DFT results

- orthorhombic Li₂Se₂V [Fmm2]: SCAN (remark: doubtful: it includes the strain energy of another functional's geometry) ΔH_f -0.97 eV/atom